Crystal & System & Method & Remark & Result \\
\hline
zircon (ZrSiO4) & La_Zr–Y_Zr complex, in its lowest form at each charge & HSEsol & not checked against measurements & transition level ε(+1/0) measured from the VBM 0.22 eV; dε(+1/0)/dP, referenced to the VBM -3 meV/GPa; pressure coefficient of EC − ε(+1/0) 29 meV/GPa \\
N migration (inward) at NbSi2(10-12) (Si termination) & the most weakly bound atom of an adsorbed layer of 4.9 N atoms/nm² (5 per cell), with the others left on the surface, from its most stable site on the surface to that up to 2.15 Å deep & r2SCAN+rVV10 + harmonic transition-state theory on rescaled rev-vdW-DF2 geometries and vibrations & not checked against measurements & log10 k (k in s⁻¹) at 200 °C -0.9; log10 k (k in s⁻¹) at 300 °C 1.5; log10 k (k in s⁻¹) at 400 °C 3.3 \\